## Rb2MgMnF6 in P4/mmm, Zn substituting for Mg, 1 in 4
r²SCAN results
remark: not the ground state
lattice constant a: 5.865 Å
lattice constant c: 4.159 Å
mean distance from the doped site to its 6 nearest neighbours: 2.059 Å
change in volume per atom: 0.418 %

## orthorhombic ZnAlNO in Pmc21, No. 26, substitutional Cl impurity at the O site, on 1 of 8 sublattice sites
r²SCAN results
lattice constant a: 3.169 Å
lattice constant b: 5.615 Å
lattice constant c: 5.210 Å
mean distance from the doped site to its 2 nearest neighbours: 2.316 Å
change in volume per atom: 5.090 %

## orthorhombic TaMoIr2Co4 in Amm2, No. 38, neutral Ir on the Mo site, 32-atom supercell
r²SCAN+rVV10 results
density of states within about 0.4 eV of the Fermi level: 0.680 states/eV per atom
spin polarisation near the Fermi level: -20.63 %
net spin moment of the cell: 15.73 μB
largest spin moment on one atom: 1.444 μB

## CdHg2Te3 in F222
PBEsol results
remark: without LO-TO splitting
highest zone-center phonon: 122 cm-1

## hexagonal Sc3Ru3BP2 in P-62m, No. 189, substitutional Cu impurity at the Ru site, 16.7% Cu doping
PBEsol+DMFT results
largest lasting moment of a d shell in the paramagnet: 0.117 μB
largest instantaneous moment of a d shell: 1.482 μB

## YScAuAg in F-43m
r²SCAN results
volume: 21.5 Å³/atom

## orthorhombic GeS2 in Fdd2, No. 43
HSE06 results
remark: doubtful: it relaxed to a cell whose proportions differ from the given one's by over 8%
calculated smallest direct gap: 3.601 eV

## triclinic MgGaAlSe2STe in P1, No. 1
r²SCAN results
remark: doubtful: two programs disagree under PBEsol
hole mass (harmonic mean over directions): 1.060 m_e

## trigonal Co2NiAl3 in P3m1, No. 156
PBEsol results
formation energy: -0.19 eV/atom

## cubic CsBaIrH6(1 1 0) surface in F-43m, No. 216, t_film = 11.7 Å
WC results
ionization potential: 4.05 eV

## Sb4SiSe4S4 in Imm2
TPSSh results
median energy of the optical transitions: 3.984 eV

## tetragonal MgY2Rh in P4/mmm, No. 123, neutral He in an interstitial position, 32-atom supercell
r²SCAN results
density of states within about 0.4 eV of the Fermi level: 0.680 states/eV per atom

## tetragonal V2MoO6 in P42/mnm, No. 136
HSEsol results
calculated band gap: 0.00 eV

## LiH2N, neutral Li-site vacancy in a sheet, 48-atom supercell
r²SCAN results
height between the outermost atoms: 3.907 Å
largest shift of a host atom: 0.774 Å

## rhombohedral ordered Cd0.2Zn0.8S0.4Se0.6(11-20) surface in R3m, No. 160, t_film = 6.0 Å
HSE06 results
ionization potential: 6.41 eV

## monoclinic La4IrPdTe2 in P2/m, No. 10, neutral Ir-site vacancy, 32-atom supercell
optB88-vdW results
density of states within about 0.4 eV of the Fermi level: 0.699 states/eV per atom

## ScHf2Zn9 in C2/m
r²SCAN+SOC results
density of states within about 0.4 eV of the Fermi level: 0.583 states/eV per atom

## rhombohedral VCo2Si3 in R3m, No. 160, substitutional Mn impurity at the Co site (next to 5 Si and 3 V), on 1 of 8 sublattice sites
HSE06 results
density of states within about 0.4 eV of the Fermi level: 0.363 states/eV per atom

## monoclinic BaYCuSe3(0 1 0) surface in P21/m, No. 11, t_film = 4.1 Å
PBEsol results
electron affinity: 2.85 eV

## Mn4GeS8 in R-3m, neutral N interstitial, 26-atom cell
PBEsol results
remark: doubtful
density of states within about 0.4 eV of the Fermi level: 0.485 states/eV per atom
spin polarisation near the Fermi level: -4.85 %
net spin moment of the cell: 9.504 μB
largest spin moment on one atom: 2.464 μB

## monoclinic FeCo2(0 0 1) surface in C2/m, No. 12, t_film = 4.0 Å
PBEsol+SOC results
density of states within about 0.2 eV of the Fermi level: 1.103 states/eV per atom
largest spin moment on one atom: 2.769 μB
largest orbital moment on one atom, in size: 0.096 μB

## tetragonal Y5Ag in P4/mmm, No. 123
HSEsol results
density of states within about 0.2 eV of the Fermi level: 1.279 states/eV per atom

## rhombohedral ScInTe2(11-20) surface in R-3m, No. 166, t_film = 10.4 Å
PBEsol results
mean distance to the nearest neighbour: 2.923 Å
distance between the film's outermost nuclei: 8.492 Å
shortest distance between two atoms: 2.773 Å

## tetragonal KNaGdTaO5 in P4/nmm, No. 129
r²SCAN0 results
calculated widest gap near the Fermi level: 5.889 eV
calculated gap between filled and empty levels: 5.889 eV
largest spin moment on one atom: 6.974 μB